| formula | symmetry | theory | remark | directionally averaged hole effective mass (harmonic mean) [m₀] |
|---|---|---|---|---|
| triclinic InGaB2N4 | P1 | PBEsol | - | 0.491 |
| Li2Ti7Nb6O30 | P3 | r2SCAN | doubtful | 3.696 |